crystal & space group & system & theory & remark & result \\
\hline
RuRh & No. 221 & - & SCAN & doubtful & heat of formation 0.50 eV/atom \\
germanium monosulfide & - & 2D form & DFT (PBE) & doubtful & hole effective mass m$_h$* harmonically averaged over directions 0.374 mₑ \\